First-principles data

1. ZnZrTi₂ (P4mm, no. 99): DFT (r2SCAN) ΔHf -0.12 eV per atom
2. Sn₃PbTe₄ (Cmmm, no. 65): DFT (r2SCAN) ΔHf -0.32 eV per atom
3. ScMnGe (P-62m): optB88-vdW (remark: doubtful: it includes the strain energy of another functional's geometry) ΔHf -0.51 eV per atom
4. magnesium indium sulfide (MgIn₂S₄) (P4̄2m, no. 111): AM05 (remark: doubtful: it includes the strain energy of another functional's geometry) ΔHf -0.74 eV per atom